DFT results

HSE predicts that Bi adsorbed on free-standing monolayer 1T-SnSe2 (remark: such sites, shapes and spins missed their lab check) has a height of the Bi atom above the sheet's outer atomic plane (charge +1) of 0.77 Å, a Bader charge of the Bi atom (charge +1) of 0.87 e, a net spin moment (charge -1) of 0.0 μB, a distance from the Bi atom to its nearest neighbour, Se (charge -1) of 2.64 Å, a height of the Bi atom above the sheet's outer atomic plane (charge -1) of 1.63 Å and a Bader charge of the Bi atom (charge -1) of 0.82 e.